## InGaZnO4 in a low-density amorphous state at 5.53 g/cm³, O atom (bonded to 3 In and 1 Zn; to 3 In without the defect; 3.46 Å from the defect) at an O vacancy (charge 0; the missing O was bonded to 2 In and 1 Ga; nearest metals Ga at 1.8 Å, In at 1.8 Å, In at 2.7 Å, Ga at 2.9 Å and Zn at 3.3 Å)
HSE06 on r²SCAN geometries results
remark: such values missed their lab check; a learned potential made the glass
quadrupole coupling C_Q of ¹⁷O: 2.00 MHz

## the reaction H2* → 2 H* on Rh(111) precovered with 2.5 (EtCp) per nm², 1.57 nm² cell
harmonic transition-state theory on RPBE//rev-vdW-DF2 results
log10 of the backward rate constant in s⁻¹ (300 °C, per site at unit coverages): 7.1
log10 of the reaction probability per collision from the gas (300 °C, if the layer doesn't block it): -4.3

## diamond-cubic Ge in Fd-3m, interstitial F, in its lowest form at each charge
HSE06 results
change in formation energy at a hydrostatic volume change of -1.5% (charge -1, Fermi level at the valence band top): 43 meV
change in formation energy at a hydrostatic volume change of +1.5% (charge -1, Fermi level at the valence band top): -40 meV
change in formation energy at -2% biaxial strain in the (001) plane in the most favourable orientation (charge -1, Fermi level at the valence band top): -25 meV
change in formation energy at +2% biaxial strain in the (001) plane in the most favourable orientation (charge -1, Fermi level at the valence band top): -246 meV
change in formation energy at -1% strain under uniaxial stress along [110] in the most favourable orientation (charge -1, Fermi level at the valence band top): -51 meV
change in formation energy at +1% strain under uniaxial stress along [110] in the most favourable orientation (charge -1, Fermi level at the valence band top): -61 meV

## layer of N adatoms on Si-terminated ZrSi2(021) (lattice parameters c < a < b), slab cell with a surface area of 0.92 nm²
r²SCAN+rVV10//rev-vdW-DF2 results
remark: not checked against measurements; the surface itself rearranges; lies above a mixture of thinner and denser layers in rev-vdW-DF2
mean formation energy per adsorbate (6.6 per nm², against N2(g)): -1.09 eV
mean formation energy per adsorbate (8.7 per nm², against N2(g)): -1.07 eV
mean formation energy per adsorbate (10.9 per nm², against N2(g)): -1.16 eV
mean formation energy per adsorbate (16.4 per nm², against N2(g)): -1.18 eV

## Sn segregated at the Σ7 (21-30)[0001] symmetric tilt grain boundary in hcp Ru, solute swapped for a Ru atom 0.8 Å from the plane of the boundary, one per 0.61 nm² of boundary area
r2SCAN results
remark: this method missed its lab check
segregation energy from a substitutional site in bulk Ru (negative if bound): -0.70 eV

## amorphous Si3N4 with 4.3 NH2 and 4.3 NH per nm², RuO4 adsorbed on a full inhibitor layer of 1,2,4-triazole (bound by triazole + NH2* → C2H2N3* + NH3; 3.4 per nm²), less one molecule per cell,, 1.16 nm² cell
transition-state theory on HSE06-D3(BJ)//r²SCAN+rVV10 results
remark: not checked against measurements; one patch of a glass that a learned potential made; the slab has a lower form; with estimated vibrations
Arrhenius activation energy of molecular desorption (250 °C): 0.51 eV
log10 of the rate constant of molecular desorption in s⁻¹ (150 °C): 9.3
log10 of the rate constant of molecular desorption in s⁻¹ (250 °C): 10.5
log10 of the rate constant of molecular desorption in s⁻¹ (350 °C): 11.3

## gaseous Rh(PMe3), name: (trimethylphosphine)rhodium
B2GP-PLYP-D3(BJ)//ωB97X-D3(BJ) results
remark: not checked against measurements; more diffuse functions might bind the anion more; the ion is at best metastable
adiabatic electron affinity: 0.62 eV
anion vertical detachment energy: 0.71 eV

## reaction Al(CH3)(Cp)* → Al(CH3)* + (Cp)* on Al/Co-terminated CoAl(110)
harmonic transition-state theory on rev-vdW-DF2 results
remark: this method missed its lab check on barriers
log10 of the forward rate constant in s⁻¹ (200 °C): 7.6
log10 of the forward rate constant in s⁻¹ (300 °C): 8.6
log10 of the forward rate constant in s⁻¹ (400 °C): 9.3
log10 of the backward rate constant in s⁻¹ (300 °C, per site at unit coverages): 8.6

## amorphous Al2O3 with 7.2 OH per nm², reaction [C4H12NSi]* + Ru(tmm)(CO)3 → [C4H12NSi]Ru(tmm)(CO)2* + CO (Ru(tmm)(CO)3 = tricarbonyl(trimethylenemethane)ruthenium) at a full inhibitor layer of bis(dimethylamino)dimethylsilane (bound by SiMe2(NMe2)2 + H* → SiC4H12N* + C2H7N; 1.8 per nm²), 1.11 nm² cell, gas at 10 Pa
transition-state theory on rev-vdW-DF2//r²SCAN+rVV10 results
remark: not checked against measurements; an unconfirmed saddle; one patch of a glass that a learned potential made; the slab has a lower form; with estimated vibrations
Arrhenius activation energy of the reaction from the adsorbed state (250 °C): 1.99 eV
log10 of the rate constant of the reaction from the adsorbed state in s⁻¹ (250 °C): -7.2
log10 of the reverse rate constant in s⁻¹ (250 °C): 6.4
log10 of the reaction probability per collision (250 °C): -21.1

## amorphous In-Ga-Zn oxide (In:Ga:Zn = 1:3:2), O atom (bonded to 2 Ga and 1 Zn at 1.82 to 2.00 Å) (the lower in coupling of 2 such), defect-free, quenched sample 7
HSE06 on r²SCAN geometries results
remark: such values missed their lab check; a learned potential made the glass
quadrupole coupling C_Q of ¹⁷O: 5.62 MHz

## LiNbO3-type TaLiO3, Sb-on-Li substitution, at the chemical-potential limit giving the lowest formation energy, Δμ(Sb) = 0 eV, Δμ(Li) = -2.64 eV (elemental references)
r²SCAN with HSE06 band edges results
remark: an unsure finite-size correction; not checked against measurements
formation energy with Fermi level at valence band top (charge +4): -11.31 eV
formation energy with Fermi level in mid gap: -0.44 eV

## polar Pca2₁ ZrO2 containing Dy on 6.25% of cation sites together with compensating O-site vacancies on 1.56% of O sites, fully relaxed, single Zr30Dy2O63 SQS
HSE06 results
mean static permittivity (at fixed strain): 25.1
static permittivity along the long axis a (at fixed strain): 21.0
static permittivity along b (at fixed strain): 26.4
static permittivity along the polar axis c (at fixed strain): 28.0

## S-decorated O vacancy near the interface of amorphous Al2O3 on amorphous InGaZnO4, 0.2 Å into the a-InGaZnO4 from interface 1
HSE06 results
remark: one site in one model
net spin moment (charge state +3): 1 μB
length of the S atom's shortest bond, to O (charge state +3): 1.556 Å
intrinsic atomic orbital (IAO) charge of the S atom (charge state +3): 0.38 e
largest Hirshfeld spin of one atom, on S (charge state +3): 0.55 μB

## gaseous SbH2(NH2), name: amidodihydridoantimony
binary-encounter-Bethe (BEB) theory on Hartree-Fock orbitals with an ωB97M-V threshold results
remark: not checked against measurements
total electron-impact ionization cross section at 70 eV: 7.86 Å²
total electron-impact ionization cross section at 100 eV: 7.38 Å²
total electron-impact ionization cross section at 200 eV: 5.56 Å²
total electron-impact ionization cross section at 500 eV: 3.14 Å²
total electron-impact ionization cross section at 1000 eV: 1.87 Å²

## amorphous In-Ga-Zn oxide (In:Ga:Zn = 3:2:1), In atom (bonded to 5 O; 3.79 Å from the defect) at an O vacancy (charge 0; the missing O was bonded to 2 In and 1 Ga; nearest metals In at 1.8 Å, In at 2.3 Å, Ga at 2.6 Å, Ga at 3.0 Å and Ga at 3.3 Å)
r2SCAN results
remark: not checked against measurements; a learned potential made the glass; it may ionize in a larger cell; with the core hole its sign may differ
initial-state In 1s binding-energy shift (relative to its element's mean in the defect-free film): 0.12 eV
initial-state In 1s binding-energy shift (relative to the same atom without the defect): 0.09 eV

## 4H-SiC in P63mc, Pt on Si's site, in its lowest form at each charge
r2SCAN results
remark: the spin is unsure; not checked against measurements
transition level above valence band (+1/0): 0.92 eV
pressure coefficient of the transition level's height above the valence band (+1/0): 4 meV/GPa
pressure coefficient of the transition level's depth below the conduction band (+1/0): -2 meV/GPa

## Al2Cu in I4/mcm, No. 140, Ar_{i} migration, along the fastest direction [001], Ar pressure of 1 bar, assuming a dilute solution and no compound formation
r²SCAN+rVV10 + harmonic transition-state theory on rescaled r²SCAN geometries and vibrations results
remark: not checked against measurements; the small cell strains the interstitial, raising its energy; the small cell strains the saddle, raising its energy; one saddle of the network is mostly a move of host atoms, with an assumed prefactor
log10 of the permeability in atoms/(m s) (100 °C): -71.9
log10 of the permeability in atoms/(m s) (400 °C): -33.2
log10 of the permeability in atoms/(m s) (800 °C): -15.3

## wurtzite GaN with Sb on 4.17% of the cation sites, stress-free, one quasi-random Ga46Sb2N48 cell
HSE06 results
remark: not checked against measurements; functionals disagree widely
electromechanical coupling kt²: 0.3 %

## monoclinic HfO2, Nb-on-Hf substitution, charge -1, spin 1, about C1 symmetry, nucleus: Hf with 7 O at 2.06 to 2.25 Å, 3.38 Å from the atom with the most spin
DD-PBE0 on HSE06 geometries results
remark: hardly checked against measurements for such a metal; the isotropic part lacks core polarization
isotropic ¹⁷⁷Hf hyperfine coupling a: 3.46 MHz
axial ¹⁷⁷Hf hyperfine coupling b (A∥ = a + 2b): 0.20 MHz

## surface-bound Si atom on Al-terminated RuAl(100)
rev-vdW-DF2 results
net Bader charge on the adsorbate: -1.57 e
work function change on adsorption (one adsorbate per 1.07 nm²): 0.64 eV
highest harmonic wavenumber of the adsorbate: 251 cm-1

## (0001) LaF3 surface, ligand transfer F* + Al(CH3)3 → CH3* + AlF(CH3)2, which hands CH3 to a top La atom (originally bonded to 9 F), 1.33 nm² slab cell
r²SCAN+rVV10 results
C-La distance at the transition state (a bond that the reaction forms): 2.62 Å
Al-F distance at the transition state (a bond that the reaction forms): 1.77 Å
Al-C distance at the transition state (a bond that the reaction breaks): 2.78 Å
F-La distance at the transition state (a bond that the reaction breaks, shorter of two): 2.55 Å
F-La distance at the transition state (a bond that the reaction breaks, longer of two): 2.59 Å
lower bound on the transition state's imaginary frequency: 180 cm-1

## clean tungsten (110) surface, reaction SiH4 → SiH3* + H* (dissociative adsorption), in-plane supercell area 1.13 nm²
r²SCAN+rVV10 results
zero-point correction to the activation barrier (from the adsorbed state): -0.03 eV
zero-point correction to the transition-state energy (relative to the separated reactants): -0.04 eV
zero-point correction to the adsorption energy before reaction: -0.01 eV
zero-point correction to the reaction energy (from the separated reactants to the product): -0.02 eV

## GaN, layered hexagonal, buckling suppressed by constraint, cation-site dopants Mg (4.17%) and Ti (4.17%), fully relaxed, single Ga44Mg2Ti2N48 SQS
HSE06 on r²SCAN+rVV10 geometries results
remark: not checked against measurements
highest filled level relative to the wurtzite phase's (aligned at the anions): 0.56 eV
lowest empty level relative to the wurtzite phase's (aligned at the anions): 0.01 eV

## polar Pca2₁ Hf0.5Zr0.5O2 containing Mg on 3.12% of cation sites together with compensating O-site vacancies on 1.56% of O sites, film orientation (001), -1% biaxial strain, Zr16Hf15MgO63 simulation cell, one quasi-random structure
HSE06 on r²SCAN+rVV10 geometries results
remark: not checked against measurements
calculated band gap (counting any defect levels): 5.28 eV

## the aqueous cleavage of the Si-Si bond of Si(OSiH3)(SiH3)(OH)-SiH3 (a cluster model of silicon with oxygen) by HF2⁻, 3 further explicit waters, etchant at 1 mol/L, associative path
LC-ωPBE-D3(BJ)/SMD//B3LYP-D4 results
remark: this method missed its lab check
Gibbs energy of the product complex relative to the separated reactants (25 °C): -100.6 kJ/mol

## amorphous indium-gallium oxide (1:1 In:Ga), Ga atom (bonded to 6 O; 3.29 Å from the defect) at an O vacancy (charge 0; the missing O was bonded to 1 In and 2 Ga; nearest metals Ga at 1.6 Å, In at 1.6 Å, Ga at 2.7 Å, Ga at 3.0 Å and In at 3.2 Å)
LAK on r²SCAN geometries results
remark: such values missed their lab check; a learned potential made the glass
quadrupole coupling C_Q of ⁷¹Ga: -11.6 MHz

## loss of Cl⁺ from gas-phase IrCl2⁺ leaving neutral IrCl
ωB97M-V//ωB97X-D3(BJ) results
remark: not checked against measurements
dissociation energy at 0 K: 6.83 eV

## 8-cation-layer unsupported (112) slab of anatase TiO2 (space group I41/amd), no adsorbates
HSE06 on r²SCAN+rVV10 geometries results
remark: this method missed its lab check; the k-mesh can miss a band edge
ionisation energy (from the bulk band edge, mean of both faces): 8.93 eV

## CF2 on the fully Si–Cl terminated Si(111) surface, associative (non-dissociative) adsorption at 0.87 nm⁻²
r²SCAN+rVV10 in VASP results
remark: not checked against measurements; at best metastable, as a reacted form is lower in r2SCAN+rVV10
adsorption energy (negative if bound): -0.15 eV

## amorphous gallium-zinc oxide (1:2 Ga:Zn), H atom (neighbours Zn at 1.72 Å (which has 5 O), Ga at 1.95 Å (4 O); nearest O at 2.28 and 2.29 Å) with the most spin in its sphere at interstitial H (charge 0; as H on metal; nearest metals Zn at 1.7 Å, Ga at 1.9 Å, Ga at 2.7 Å, Zn at 2.9 Å and Ga at 2.9 Å)
HSE06 on r²SCAN geometries results
remark: a learned potential made the glass; the structure isn't a minimum in HSE06; this form is never the stable one in HSE06
isotropic ¹H hyperfine coupling: 944 MHz
principal ¹H hyperfine value (smallest in size): 941 MHz
principal ¹H hyperfine value (middle in size): 944 MHz
principal ¹H hyperfine value (largest in size): 947 MHz

## S + Cr system (two neutral atoms in free space), lowest potential curve found, separated-atom asymptote set to zero
scalar-relativistic LDA results
remark: not checked against measurements
interaction energy (1.1 Å apart): 37.72 eV
interaction energy (1.2 Å apart): 22.88 eV
interaction energy (1.3 Å apart): 12.74 eV
interaction energy (1.4 Å apart): 6.126 eV
interaction energy (1.5 Å apart): 1.836 eV
interaction energy (1.6 Å apart): -0.853 eV

## gaseous BH2⁺, singlet, cation of: boron dihydride
ωB97X-D3(BJ) results
Hirshfeld charge on the B atom: 0.81 e
Hirshfeld charge on each H atom: 0.09 e